| Formula | Symmetry | Functional | Unit-cell parameter a [Å] | Lattice constant c [Å] |
|---|---|---|---|---|
| Zn3SSeTe | P3m1 | PBE | 4.097 | 10.04 |